[PET-MAD-S 1.6+D3(BJ) (machine-learned potential)] C6H5ClN2 in P-1, No. 2: formation energy = -0.07 eV/atom
[r2SCAN] hexagonal tantalum diboride: formation energy = -0.66 eV/atom; vs lab value: formation enthalpy = -209.2 kJ/mol (298 K)